DFT results

Within rMS-RPBEl, silver substituting for chromium in A15 Cr3Si (site fraction 1/24) (remark: doubtful: it includes the strain energy of another functional's geometry) is found to have a substitution energy of 3.3 eV.